Relaxed structures from a DFT study of these cases:
- (cyclopentadienyl)tris(dimethylamido)hafnium adsorbed on a full inhibitor layer of butyltrihydroxysilane (bound by Si(nBu)(OH)3 → SiC4H11O3* + ½ H2; 5.1 per nm²) on bare Ru(0001)
- the reaction [C4H11O3Si]H* + HfCp(NMe2)3 → [C4H11O3Si]Hf(C5H5)(NMe2)2* + HNMe2 (HfCp(NMe2)3 = (cyclopentadienyl)tris(dimethylamido)hafnium) at a full inhibitor layer of butyltrihydroxysilane (bound by Si(nBu)(OH)3 → SiC4H11O3* + ½ H2; 5.1 per nm²) on bare Ru(0001)
- the reaction HfCp(NMe2)3 → Hf(C5H5)(NMe2)2* + NMe2* (HfCp(NMe2)3 = (cyclopentadienyl)tris(dimethylamido)hafnium) at a full inhibitor layer of butyltrihydroxysilane (bound by Si(nBu)(OH)3 → SiC4H11O3* + ½ H2; 5.1 per nm²) on bare Ru(0001)
- the reaction HfCp(NMe2)3 → C11H22HfN3* + H* (by C-H scission; HfCp(NMe2)3 = (cyclopentadienyl)tris(dimethylamido)hafnium) at a full inhibitor layer of butyltrihydroxysilane (bound by Si(nBu)(OH)3 → SiC4H11O3* + ½ H2; 5.1 per nm²) on bare Ru(0001)
- (cyclopentadienyl)tris(dimethylamido)hafnium adsorbed on a full inhibitor layer of butyltrihydroxysilane (bound by Si(nBu)(OH)3 → SiC4H11O3* + ½ H2; 5.1 per nm²), less one molecule per cell, on bare Ru(0001)
- the reaction [C4H10O3Si]H* + HfCp(NMe2)3 → [C4H10O3Si]Hf(C5H5)(NMe2)2* + HNMe2 (HfCp(NMe2)3 = (cyclopentadienyl)tris(dimethylamido)hafnium) at a full inhibitor layer of butyltrihydroxysilane (bound by Si(nBu)(OH)3 → SiC4H11O3* + ½ H2; 5.1 per nm²), less one molecule per cell, on bare Ru(0001)
- the reaction HfCp(NMe2)3 → C11H22HfN3* + H* (by C-H scission; HfCp(NMe2)3 = (cyclopentadienyl)tris(dimethylamido)hafnium) at a full inhibitor layer of butyltrihydroxysilane (bound by Si(nBu)(OH)3 → SiC4H11O3* + ½ H2; 5.1 per nm²), less one molecule per cell, on bare Ru(0001)
- the reaction HfCp(NMe2)3 → Hf(C5H5)(NMe2)2* + NMe2* (HfCp(NMe2)3 = (cyclopentadienyl)tris(dimethylamido)hafnium) at a full inhibitor layer of butyltrihydroxysilane (bound by Si(nBu)(OH)3 → SiC4H11O3* + ½ H2; 5.1 per nm²), less one molecule per cell, on bare Ru(0001)

They can include metastable forms and reference structures, such as a clean host or a free molecule. Learned potentials proposed many of the starting structures, and made any amorphous part.

A slab (C43H111HfN3O24Ru100Si8), relaxed in r2SCAN+rVV10 with the first 50 atoms held:
290
Lattice="13.485 0 0 -6.7425 11.6784 0 0 0 35" pbc="T T F"
Ru 0 1.557 6
Ru 2.697 1.557 6
Ru 5.394 1.557 6
Ru 8.091 1.557 6
Ru 10.788 1.557 6
Ru -1.349 3.893 6
Ru 1.348 3.893 6
Ru 4.045 3.893 6
Ru 6.742 3.893 6
Ru 9.439 3.893 6
Ru -2.697 6.229 6
Ru 0 6.229 6
Ru 2.697 6.229 6
Ru 5.394 6.229 6
Ru 8.091 6.229 6
Ru -4.046 8.564 6
Ru -1.349 8.564 6
Ru 1.348 8.564 6
Ru 4.045 8.564 6
Ru 6.742 8.564 6
Ru -5.394 10.9 6
Ru -2.697 10.9 6
Ru 0 10.9 6
Ru 2.697 10.9 6
Ru 5.394 10.9 6
Ru 1.348 0.779 8.126
Ru 4.045 0.779 8.126
Ru 6.742 0.779 8.126
Ru 9.439 0.779 8.126
Ru 12.136 0.779 8.126
Ru 0 3.114 8.126
Ru 2.697 3.114 8.126
Ru 5.394 3.114 8.126
Ru 8.091 3.114 8.126
Ru 10.788 3.114 8.126
Ru -1.349 5.45 8.126
Ru 1.348 5.45 8.126
Ru 4.045 5.45 8.126
Ru 6.742 5.45 8.126
Ru 9.439 5.45 8.126
Ru -2.697 7.786 8.126
Ru 0 7.786 8.126
Ru 2.697 7.786 8.126
Ru 5.394 7.786 8.126
Ru 8.091 7.786 8.126
Ru -4.046 10.121 8.126
Ru -1.349 10.121 8.126
Ru 1.348 10.121 8.126
Ru 4.045 10.121 8.126
Ru 6.742 10.121 8.126
Ru 2.695 1.545 10.248
Ru 10.791 1.557 10.243
Ru 4.035 3.895 10.237
Ru 2.695 6.233 10.25
Ru 5.398 6.229 10.229
Ru 5.399 10.903 10.249
Ru 5.39 1.549 10.256
Ru -0.001 1.557 10.264
Ru 8.087 1.56 10.261
Ru -1.343 3.897 10.265
Ru 1.345 3.88 10.258
Ru 6.744 3.892 10.254
Ru 9.441 3.896 10.262
Ru -2.694 6.221 10.258
Ru 0 6.224 10.266
Ru 8.086 6.231 10.259
Ru -4.046 8.568 10.262
Ru -1.335 8.566 10.266
Ru 1.352 8.561 10.265
Ru 4.048 8.569 10.254
Ru 6.748 8.571 10.255
Ru -5.388 10.91 10.282
Ru -2.691 10.896 10.268
Ru 0.003 10.903 10.261
Ru 2.702 10.899 10.254
Ru 4.029 5.434 12.238
Ru 1.328 0.809 12.344
Ru 4.049 0.778 12.307
Ru 6.735 0.79 12.301
Ru 9.446 0.785 12.287
Ru 12.143 0.779 12.253
Ru -0.012 3.104 12.329
Ru 2.704 3.126 12.253
Ru 5.348 3.126 12.263
Ru 8.097 3.121 12.293
Ru 10.796 3.094 12.289
Ru 1.389 5.413 12.293
Ru 6.703 5.429 12.294
Ru -1.358 5.453 12.308
Ru 9.422 5.465 12.301
Ru -2.681 7.778 12.272
Ru 0.031 7.762 12.315
Ru 2.724 7.774 12.294
Ru 5.395 7.76 12.279
Ru 8.077 7.794 12.29
Ru -4.025 10.121 12.313
Ru -1.314 10.119 12.31
Ru 1.363 10.118 12.284
Ru 4.055 10.14 12.295
Ru 6.738 10.147 12.31
O 4.034 0.838 14.427
O 10.755 3.042 14.41
O 5.132 3.211 14.426
O 6.529 5.217 14.391
O -2.603 7.727 14.413
O 2.91 7.688 14.388
O 8.042 7.9 14.418
O -1.162 10.053 14.397
O 1.393 10.168 14.447
O 4.072 10.257 14.392
O 9.402 0.785 14.524
O 6.662 1.005 14.543
O 1.608 1.166 14.525
O -1.454 5.518 14.46
O 5.372 7.684 14.465
H -4.514 9.088 14.547
O -3.865 9.88 14.542
O 6.552 10.035 14.5
H 2.641 1.027 14.574
H 9.316 3.14 14.585
O 8.282 3.234 14.555
O -0.143 3.302 14.607
H 5.694 4.087 14.567
H 2.574 4.887 14.573
O 9.195 5.633 14.564
H 8.951 6.606 14.625
H -2.211 6.823 14.648
O 0.24 7.415 14.636
H 4.369 7.799 14.641
H 5.57 10.297 14.594
H 10.117 1.429 14.738
H 7.456 1.551 14.717
H 0.596 3.931 14.741
O 1.696 5.297 14.688
H -0.399 6.631 14.67
H 0.409 10.23 14.675
H 12.479 0.796 14.872
Si -2.378 9.249 15.04
Si 5.226 1.687 15.067
Si -1.603 4.01 15.061
Si 7.89 4.76 15.094
Si 6.676 8.473 15.068
Si 2.756 10.875 15.057
Si 1.737 6.938 15.15
O 12.747 0.785 15.805
H -4.716 10.755 15.886
Si 0.887 0.928 15.993
O -5.13 11.269 16.605
C 5.185 1.898 16.916
H 9.827 2.763 16.916
C -1.943 4.089 16.894
H 5.543 4.415 16.91
C 7.672 4.811 16.944
C 6.925 8.505 16.903
C -2.365 9.166 16.887
C 2.792 10.769 16.902
H -2.517 5.014 17.042
H 5.918 6.093 17.036
C 1.982 6.982 16.987
H -3.854 7.58 16.998
H 7.84 9.1 17.008
H 4.528 2.764 17.07
H 0.781 3.166 17.084
H 3.339 9.845 17.115
H 0.754 10.069 17.14
H 6.179 2.238 17.244
H 2.713 6.19 17.204
H -2.935 10.031 17.236
C 1.191 2.184 17.333
H 7.184 7.508 17.267
H 2.484 7.918 17.256
H -1.344 9.325 17.25
H 3.434 11.569 17.289
H 11.324 1.991 17.361
H 7.989 3.852 17.372
C 6.233 5.109 17.391
H 8.36 5.551 17.371
H 0.106 5.991 17.442
H 5.584 10.119 17.392
H 3.718 0.423 17.469
H 2.273 2.316 17.461
C 10.754 2.916 17.483
H -1.021 4.226 17.469
H -2.239 7.081 17.454
C -2.953 7.908 17.532
H 7.734 0.05 17.643
C 1.46 10.736 17.653
C 4.689 0.779 17.826
H 0.128 7.693 17.831
H 4.956 8.525 17.806
C 5.867 9.14 17.796
H -1.375 11.602 17.786
C 0.74 6.784 17.858
H -0.491 1.496 18.518
C 0.585 1.667 18.648
H 1.013 0.686 18.878
H 3.927 4.653 18.889
C 6.062 5.023 18.901
H 8.741 1.748 19.021
C 10.409 3.134 18.951
H 9.81 4.047 19.046
C -3.295 8.163 18.994
H -4.027 8.978 19.041
H 4.36 6.351 19.091
H 2.074 9.247 19.057
C 1.643 10.254 19.089
H 6.355 4.02 19.238
C 6.372 9.323 19.223
H 7.257 9.969 19.191
C 4.537 1.245 19.272
H 3.965 2.181 19.28
H 1.639 5.491 19.31
C 1.075 6.429 19.303
H 8.736 6.585 19.282
C 4.646 5.33 19.361
H 6.76 5.718 19.381
H -0.415 9.65 19.406
H 10.282 1.056 19.527
H 11.333 3.321 19.512
H -2.399 8.543 19.498
C 9.667 1.959 19.566
H 0.324 3.56 19.632
H 6.717 8.353 19.603
H 2.389 10.88 19.586
H 5.523 1.5 19.681
H -3.101 6.129 19.718
C -3.823 6.948 19.736
H 1.749 7.187 19.718
C 0.787 2.589 19.844
H -0.859 5.568 19.76
H 4.99 10.886 19.787
H -3.893 11.664 19.769
C 0.36 10.242 19.901
H 1.858 2.784 19.976
H -0.032 11.254 20.026
C 3.843 0.222 20.16
C -0.16 6.298 20.179
H 4.454 9.267 20.238
C 5.33 9.916 20.158
H -2.341 10.964 20.204
H -0.693 7.248 20.263
H 4.541 5.228 20.443
H 9.407 2.137 20.612
H -4.033 7.183 20.783
H 0.514 9.82 20.897
H -0.869 1.821 21.017
C 0.204 2.006 21.124
H 3.723 0.587 21.183
H 0.095 5.968 21.189
H 5.728 10.07 21.164
H 0.679 1.051 21.366
H 7.788 4.837 21.362
H -4.746 9.592 21.354
H 6.797 7.311 21.549
H -1.928 4.476 21.725
H 9.809 4.25 21.759
H -2.387 8.9 21.753
H 0.341 2.675 21.976
C 7.415 5.299 22.264
C 10.697 4.298 22.387
C 6.883 6.602 22.359
C -4.886 9.48 22.442
H 7.544 9.281 22.629
H 10.85 3.305 22.842
C -2.648 8.772 22.815
H -4.643 10.453 22.894
N -4.052 8.43 22.984
H -1.998 7.993 23.221
H -2.404 9.716 23.324
N -2.903 5.334 23.391
C 7.37 4.709 23.55
H -0.811 5.656 23.515
C 6.507 6.825 23.704
H 7.715 3.717 23.805
Hf 9.018 6.606 23.806
H 6.08 7.733 24.105
C -1.668 5.394 24.156
C 6.803 5.651 24.441
H -1.436 4.42 24.615
H -1.735 6.136 24.952
H 6.633 5.507 25.497
H -3.878 9.118 25.666
N -4.058 7.038 25.752
H 9.327 4.984 26.2
C -3.894 8.317 26.405
C 9.428 5.949 26.707
H -2.954 8.355 26.977
H -4.709 8.522 27.117
H -3.116 5.916 27.278
H 8.608 6.034 27.437

A slab (C43H111HfN3O24Ru100Si8), relaxed in r2SCAN+rVV10 with the first 50 atoms held:
290
Lattice="13.485 0 0 -6.7425 11.6784 0 0 0 35" pbc="T T F"
Ru 0 1.557 6
Ru 2.697 1.557 6
Ru 5.394 1.557 6
Ru 8.091 1.557 6
Ru 10.788 1.557 6
Ru -1.349 3.893 6
Ru 1.348 3.893 6
Ru 4.045 3.893 6
Ru 6.742 3.893 6
Ru 9.439 3.893 6
Ru -2.697 6.229 6
Ru 0 6.229 6
Ru 2.697 6.229 6
Ru 5.394 6.229 6
Ru 8.091 6.229 6
Ru -4.046 8.564 6
Ru -1.349 8.564 6
Ru 1.348 8.564 6
Ru 4.045 8.564 6
Ru 6.742 8.564 6
Ru -5.394 10.9 6
Ru -2.697 10.9 6
Ru 0 10.9 6
Ru 2.697 10.9 6
Ru 5.394 10.9 6
Ru 1.348 0.779 8.126
Ru 4.045 0.779 8.126
Ru 6.742 0.779 8.126
Ru 9.439 0.779 8.126
Ru 12.136 0.779 8.126
Ru 0 3.114 8.126
Ru 2.697 3.114 8.126
Ru 5.394 3.114 8.126
Ru 8.091 3.114 8.126
Ru 10.788 3.114 8.126
Ru -1.349 5.45 8.126
Ru 1.348 5.45 8.126
Ru 4.045 5.45 8.126
Ru 6.742 5.45 8.126
Ru 9.439 5.45 8.126
Ru -2.697 7.786 8.126
Ru 0 7.786 8.126
Ru 2.697 7.786 8.126
Ru 5.394 7.786 8.126
Ru 8.091 7.786 8.126
Ru -4.046 10.121 8.126
Ru -1.349 10.121 8.126
Ru 1.348 10.121 8.126
Ru 4.045 10.121 8.126
Ru 6.742 10.121 8.126
Ru 10.79 1.56 10.246
Ru 4.039 3.893 10.23
Ru 2.694 6.234 10.244
Ru 5.399 6.228 10.241
Ru 4.051 8.57 10.247
Ru 2.699 10.902 10.249
Ru 2.697 1.547 10.252
Ru 5.384 1.547 10.261
Ru 0.004 1.557 10.261
Ru 8.084 1.561 10.261
Ru -1.342 3.892 10.264
Ru 1.344 3.883 10.261
Ru 6.746 3.892 10.253
Ru 9.444 3.896 10.263
Ru -2.691 6.219 10.26
Ru 0 6.218 10.273
Ru 8.088 6.235 10.264
Ru -4.048 8.569 10.268
Ru -1.338 8.567 10.263
Ru 1.351 8.563 10.258
Ru 6.75 8.569 10.256
Ru -5.384 10.902 10.269
Ru -2.694 10.901 10.278
Ru 0 10.905 10.26
Ru 5.401 10.905 10.252
Ru 4.033 5.442 12.24
Ru 1.329 0.792 12.283
Ru 4.01 0.783 12.344
Ru 6.727 0.792 12.302
Ru 9.436 0.786 12.283
Ru 12.166 0.783 12.263
Ru 0.025 3.087 12.342
Ru 2.686 3.095 12.26
Ru 5.349 3.127 12.26
Ru 8.1 3.123 12.292
Ru 10.802 3.093 12.295
Ru -1.354 5.436 12.319
Ru 1.394 5.417 12.286
Ru 6.71 5.432 12.294
Ru 9.428 5.469 12.303
Ru -2.677 7.773 12.27
Ru 0.029 7.763 12.308
Ru 2.724 7.779 12.281
Ru 5.396 7.765 12.277
Ru 8.076 7.807 12.304
Ru -4.028 10.131 12.333
Ru -1.316 10.122 12.307
Ru 1.36 10.121 12.28
Ru 4.048 10.138 12.271
Ru 6.743 10.163 12.318
O 10.781 3.015 14.409
O 5.127 3.235 14.4
O 6.543 5.238 14.385
O -2.578 7.7 14.403
O 2.893 7.663 14.363
O 8.025 7.944 14.44
O -1.137 10.063 14.385
O 1.381 10.173 14.449
O 4.047 10.238 14.358
O 9.408 0.782 14.52
O 3.942 0.916 14.463
O 6.627 1.017 14.531
O 1.736 5.301 14.506
O -1.432 5.451 14.499
O 5.357 7.687 14.461
O 6.45 10.061 14.543
H 5.392 10.217 14.527
H 9.317 3.137 14.591
O 8.291 3.247 14.551
O -0.053 3.331 14.647
H 5.682 4.097 14.566
O 9.204 5.655 14.553
H 8.962 6.624 14.625
H -0.416 6.655 14.633
O 0.214 7.437 14.575
H 4.348 7.767 14.632
H -4.479 9.104 14.628
O -3.799 9.867 14.628
H 10.137 1.419 14.718
H 7.418 1.562 14.716
H -2.214 6.794 14.652
H 0.382 10.221 14.658
H 1.076 4.611 14.759
H 0.51 2.602 15.037
Si 2.744 10.874 15.046
H 2.556 1.453 15.123
Si 5.19 1.713 15.063
Si -1.56 3.942 15.099
Si 7.903 4.778 15.087
Si 1.706 6.876 15.071
Si 6.645 8.489 15.085
Si -2.304 9.207 15.052
O 1.741 1.753 15.635
H 6.374 11.372 15.665
H -4.301 10.768 16.031
O 13.116 0.339 16.401
Si 1.165 0.743 16.803
C 5.231 1.95 16.908
H 9.982 2.404 16.885
C -1.906 3.869 16.94
H 5.562 4.49 16.851
C 7.71 4.812 16.936
C 1.856 6.988 16.912
C 6.886 8.487 16.922
C -2.084 8.998 16.876
C 2.89 10.722 16.877
O -4.618 11.108 16.896
H 11.587 1.721 16.986
H 3.288 9.711 17.022
H 4.492 2.742 17.095
H -2.504 6.887 17.108
H -1.011 8.852 17.061
H 7.691 9.219 17.068
H 6.203 2.399 17.155
H -2.578 4.703 17.182
H 5.998 6.125 17.173
H 2.898 6.77 17.182
H 7.334 7.521 17.178
H -3.928 7.903 17.177
H 1.699 8.047 17.159
H 3.695 11.391 17.206
H 8.035 3.841 17.325
C 10.959 2.526 17.371
C 6.276 5.096 17.411
H 8.404 5.539 17.374
H -0.124 6.26 17.413
H -2.357 9.929 17.377
H 0.83 10.283 17.37
H -0.992 4.054 17.515
C -2.879 7.846 17.489
H 3.991 0.331 17.585
H 1.153 5.068 17.608
H 8.045 0.249 17.736
H 4.887 8.187 17.734
H 5.701 0.02 17.775
C 0.913 6.13 17.753
H 5.449 9.852 17.762
C 1.658 10.89 17.76
C 4.937 0.797 17.865
C 5.77 8.817 17.909
H 0.48 2.499 18.336
C 1.082 1.587 18.446
H 2.087 1.925 18.725
H 3.93 4.622 18.827
H 8.62 2.198 18.923
C 10.782 2.325 18.884
C 6.087 4.845 18.899
C -2.813 7.856 19.009
H 10.925 1.264 19.114
H 6.305 3.795 19.121
H 4.474 6.255 19.207
C 0.993 6.47 19.237
H 2.38 9.455 19.17
C 1.957 10.466 19.195
H 12.96 0.409 19.279
C 4.84 1.249 19.321
H 9.233 3.81 19.287
H -3.202 5.748 19.323
H -1.762 7.817 19.321
H 4.238 2.165 19.371
C 9.423 2.744 19.43
H 11.578 2.856 19.421
C 4.685 5.196 19.375
H 8.84 6.764 19.38
H 0.677 7.512 19.375
C 6.239 8.636 19.35
H -3.199 8.818 19.366
H 6.826 5.426 19.463
H 6.53 7.589 19.491
H 7.152 9.226 19.497
C 0.49 0.715 19.558
H 2.04 6.426 19.557
H 2.747 11.109 19.598
H -5.678 11.463 19.648
H 5.833 1.534 19.691
C -3.587 6.717 19.654
H -0.053 9.859 19.713
H -0.899 5.566 19.8
H -3.539 11.637 19.893
H 0.502 4.518 20.033
C 0.15 5.551 20.106
C 0.747 10.491 20.111
C 4.219 0.19 20.223
H -1.957 10.936 20.195
H 0.348 11.502 20.211
H 4.292 8.417 20.285
H 4.903 10.072 20.266
H 4.554 4.994 20.44
C 5.195 9.026 20.385
H 9.341 2.527 20.498
H -3.523 6.755 20.745
H -0.088 2.357 20.813
C 0.458 1.412 20.912
H 0.991 10.128 21.112
H 1.482 1.68 21.198
H 0.19 5.843 21.158
H 4.17 0.519 21.264
H 8.212 4.546 21.384
H 5.568 8.899 21.404
H -4.282 9.264 21.427
H 10.414 4.316 21.613
H 7.296 7.053 21.568
H -1.935 8.494 21.654
H 12.258 0.344 21.757
C -0.185 0.566 22.001
H -1.356 4.152 21.98
H -6.407 11.289 22.113
C 7.823 5.012 22.276
C 11.12 4.074 22.408
C 7.326 6.331 22.371
C -4.352 9.126 22.519
H 10.974 3.017 22.688
C -2.126 8.319 22.724
H 8.083 8.969 22.772
H -0.169 1.072 22.968
H -1.492 7.49 23.047
N -3.528 8.029 22.979
H -4.041 10.076 22.979
H -1.806 9.227 23.258
N -2.516 4.967 23.539
C 7.71 4.408 23.552
C 6.903 6.546 23.702
H 8.017 3.405 23.807
Hf 9.414 6.266 23.861
H -0.461 4.899 24.035
H 6.487 7.46 24.1
C 7.14 5.356 24.434
C -1.447 4.729 24.493
H -1.452 3.689 24.856
H -1.54 5.394 25.352
H 6.928 5.205 25.481
H -3.393 8.784 25.649
N -3.757 6.732 25.817
H 9.415 4.721 26.357
C -3.524 8.024 26.421
C 9.561 5.701 26.821
H -2.621 8.015 27.05
H -4.36 8.331 27.069
H -3.034 5.622 27.463
H 8.7 5.895 27.479

A slab (C39H100HfN3O21Ru100Si7), relaxed in r2SCAN+rVV10 with the first 50 atoms held:
271
Lattice="13.485 0 0 -6.7425 11.6784 0 0 0 35" pbc="T T F"
Ru 0 1.557 6
Ru 2.697 1.557 6
Ru 5.394 1.557 6
Ru 8.091 1.557 6
Ru 10.788 1.557 6
Ru -1.349 3.893 6
Ru 1.348 3.893 6
Ru 4.045 3.893 6
Ru 6.742 3.893 6
Ru 9.439 3.893 6
Ru -2.697 6.229 6
Ru 0 6.229 6
Ru 2.697 6.229 6
Ru 5.394 6.229 6
Ru 8.091 6.229 6
Ru -4.046 8.564 6
Ru -1.349 8.564 6
Ru 1.348 8.564 6
Ru 4.045 8.564 6
Ru 6.742 8.564 6
Ru -5.394 10.9 6
Ru -2.697 10.9 6
Ru 0 10.9 6
Ru 2.697 10.9 6
Ru 5.394 10.9 6
Ru 1.348 0.779 8.126
Ru 4.045 0.779 8.126
Ru 6.742 0.779 8.126
Ru 9.439 0.779 8.126
Ru 12.136 0.779 8.126
Ru 0 3.114 8.126
Ru 2.697 3.114 8.126
Ru 5.394 3.114 8.126
Ru 8.091 3.114 8.126
Ru 10.788 3.114 8.126
Ru -1.349 5.45 8.126
Ru 1.348 5.45 8.126
Ru 4.045 5.45 8.126
Ru 6.742 5.45 8.126
Ru 9.439 5.45 8.126
Ru -2.697 7.786 8.126
Ru 0 7.786 8.126
Ru 2.697 7.786 8.126
Ru 5.394 7.786 8.126
Ru 8.091 7.786 8.126
Ru -4.046 10.121 8.126
Ru -1.349 10.121 8.126
Ru 1.348 10.121 8.126
Ru 4.045 10.121 8.126
Ru 6.742 10.121 8.126
Ru 2.685 1.554 10.226
Ru 10.789 1.562 10.248
Ru 4.045 3.892 10.24
Ru -0.009 6.224 10.249
Ru 5.396 6.23 10.23
Ru 0.004 1.555 10.257
Ru 5.393 1.561 10.255
Ru 8.086 1.563 10.263
Ru -1.343 3.89 10.267
Ru 1.349 3.882 10.26
Ru 6.741 3.89 10.263
Ru 9.442 3.898 10.271
Ru -2.697 6.22 10.262
Ru 2.696 6.232 10.251
Ru 8.089 6.239 10.269
Ru -4.049 8.564 10.27
Ru -1.337 8.565 10.268
Ru 1.354 8.56 10.267
Ru 4.047 8.568 10.259
Ru 6.752 8.57 10.259
Ru -5.384 10.902 10.261
Ru -2.689 10.891 10.263
Ru 0.003 10.902 10.263
Ru 2.702 10.899 10.257
Ru 5.398 10.901 10.257
Ru 1.335 0.8 12.274
Ru 4.006 0.789 12.273
Ru 6.73 0.789 12.298
Ru 9.437 0.786 12.283
Ru 12.164 0.785 12.26
Ru 0.03 3.088 12.348
Ru 2.682 3.127 12.268
Ru 5.345 3.122 12.298
Ru 8.098 3.124 12.302
Ru 10.801 3.094 12.305
Ru -1.351 5.438 12.309
Ru 1.378 5.409 12.261
Ru 4.005 5.424 12.25
Ru 6.702 5.439 12.287
Ru 9.418 5.472 12.314
Ru 0.037 7.746 12.313
Ru -2.68 7.773 12.279
Ru 2.72 7.762 12.308
Ru 5.395 7.763 12.275
Ru 8.078 7.814 12.325
Ru -4.022 10.133 12.318
Ru -1.312 10.118 12.309
Ru 1.364 10.115 12.288
Ru 4.055 10.139 12.298
Ru 6.752 10.168 12.313
O 3.965 0.851 14.436
O 6.519 5.205 14.448
O -2.59 7.701 14.432
O 2.91 7.662 14.413
O 5.362 7.725 14.423
O -1.139 10.062 14.419
O 4.076 10.276 14.404
O 9.396 0.798 14.513
O 10.785 3.02 14.457
O 5.144 3.177 14.458
H 5.832 4.423 14.547
H 2.457 4.948 14.511
O -1.448 5.47 14.466
O 8.024 8.002 14.522
O 6.546 10.139 14.528
O 1.402 10.165 14.461
O 6.647 0.966 14.553
H 9.347 3.147 14.617
O -0.085 3.209 14.635
O 8.309 3.242 14.595
O 9.129 5.699 14.618
H -0.355 6.548 14.618
O 0.27 7.34 14.562
H 4.341 7.781 14.611
O -3.75 9.961 14.643
H 5.566 10.411 14.589
H 10.123 1.44 14.706
H 7.451 1.502 14.71
H 8.852 6.672 14.678
H -2.204 6.79 14.651
H -4.502 9.289 14.703
H 0.412 10.229 14.675
H 3.607 0.007 14.765
H 0.684 3.76 14.883
Si 5.237 1.702 15.071
Si -1.525 3.961 15.07
Si 6.612 8.565 15.073
Si -2.307 9.194 15.067
Si 2.757 10.894 15.056
Si 7.914 4.74 15.16
O 1.852 5.285 15.213
Si 1.745 6.952 15.246
H 2.892 1.411 16.811
H 5.813 5.94 16.846
C 5.048 1.57 16.91
C -1.656 4 16.922
C 6.495 8.578 16.934
C -2.143 9.066 16.91
C 2.771 10.878 16.91
H 5.539 4.233 16.951
C 7.641 4.791 17.002
C 1.729 7.459 17.033
H 3.459 3.04 17.063
H 1.329 8.478 17.084
H -1.082 8.892 17.134
H 0.624 10.62 17.079
H 5.226 0.522 17.186
H -1.04 1.944 17.208
H -2.492 4.651 17.209
H -2.706 6.998 17.17
H 5.449 8.398 17.213
H 3.108 9.885 17.227
H -5.504 10.14 17.197
H 10.71 2.19 17.309
H -0.754 4.487 17.311
H 7.055 7.718 17.326
H -4.047 8.112 17.323
H -2.383 10.043 17.349
H 6.331 10.69 17.347
H 3.542 11.575 17.263
H 7.905 0.573 17.384
C 3.643 1.997 17.354
H 5.815 2.148 17.441
C 6.163 5.037 17.355
H 8.259 5.593 17.427
H 2.771 7.527 17.37
H 8.002 3.864 17.468
C 11.676 2.631 17.589
C -2.986 7.979 17.576
C 7.002 9.862 17.606
C 1.422 11.2 17.563
H -0.104 6.5 17.662
H 1.332 5.524 17.901
C 0.947 6.548 17.979
H 1.256 1.587 18.709
H 4.209 6.506 18.686
C 3.402 1.838 18.849
H 3.768 4.803 18.783
C 5.907 5.179 18.847
H 1.766 3.251 18.973
H 3.608 0.799 19.136
C 11.777 2.707 19.108
C -2.824 7.962 19.09
C 7.109 9.748 19.127
C 1.396 10.915 19.062
C 1.98 2.212 19.239
C 4.467 5.555 19.16
H 6.577 5.952 19.244
H 1.798 9.91 19.235
H -0.67 10.273 19.21
H -1.758 7.889 19.331
H 12.507 0.693 19.42
H 4.123 2.455 19.4
H -0.765 3.199 19.371
H 6.171 4.249 19.366
H -3.207 5.852 19.389
C 0.996 6.994 19.437
H 7.873 9.001 19.376
H 6.296 0.316 19.486
H 10.978 3.35 19.492
H 8.841 6.87 19.514
H 0.519 7.977 19.525
H -3.163 8.923 19.497
H 4.988 10.04 19.504
H -6.013 10.7 19.529
H 10.756 0.851 19.56
H 5.497 8.351 19.561
H 2.072 11.606 19.575
C -3.576 6.818 19.748
H 2.042 7.139 19.731
C -0.001 11.011 19.66
C 11.706 1.345 19.778
C 5.798 9.371 19.809
H -0.705 5.804 20.078
H 7.306 2.157 20.175
H 8.381 4.609 20.224
H 4.301 5.66 20.235
H 1.8 2.098 20.311
H 0.856 5.045 20.374
C 0.328 6.002 20.379
H 0.006 10.836 20.738
H -3.476 6.832 20.835
H 11.791 1.422 20.863
C 8.05 2.509 20.874
C 8.605 3.809 20.912
H 5.888 9.429 20.896
H 7.286 6.186 21.27
H 4.589 1.341 21.393
H 0.313 6.367 21.408
H 3.597 3.606 21.632
C 8.621 1.763 21.929
C 9.528 3.864 21.985
H 6.046 7.126 22.102
H 8.405 0.732 22.173
C 7.012 6.613 22.232
H 10.116 4.723 22.272
H 5.96 0.901 22.423
C 5.05 1.503 22.378
H 7.753 7.389 22.482
C 9.535 2.6 22.615
N 5.335 2.902 22.626
C 4.118 3.689 22.599
H 4.342 4.742 22.776
Hf 7.209 3.581 23.045
H 4.355 1.1 23.13
N 6.928 5.596 23.259
H 3.411 3.353 23.373
H 10.125 2.319 23.474
C 6.58 6.214 24.527
H 5.623 6.752 24.454
H 7.337 6.954 24.833
N 7.382 3.005 24.989
H 5.601 1.921 25.17
H 9.208 4.033 25.198
H 6.494 5.465 25.313
C 6.487 2.166 25.755
C 8.554 3.361 25.762
H 6.97 1.225 26.063
H 9.147 2.48 26.054
H 6.157 2.672 26.676
H 8.274 3.886 26.688
